| Compound | System | Functional | Remark | Net Ni growth per cycle (100 °C) [atoms/nm²] | Net Ni growth per cycle (200 °C) [atoms/nm²] | Net Ni growth per cycle (300 °C) [atoms/nm²] | Net Ni growth per cycle (400 °C) [atoms/nm²] |
|---|---|---|---|---|---|---|---|
| thermal ALD of Ni on Ni(111) from Ni(iPr-dad)2, then H₂O₂ | doses: 10 Pa for 2 s then 100 Pa for 10 s, with 5 s purges, iPr-dad: 1,4-diisopropyl-1,4-diazabutadiene | a mean-field microkinetic model on RPBE//rev-vdW-DF2 (worse than guessing on published processes) | this model missed its lab check; the model has no sink for the precursor's carbon, so any that stays limits growth; no growth of Ni; that may be false, as this functional puts deposition too far uphill | 0.00 | 0.00 | 0.00 | 0.00 |